Hf3Te2 [I4/mmm], sheet, 1 layer
functional: r2SCAN+D3(BJ)
cleavage energy: 0.55 J/m²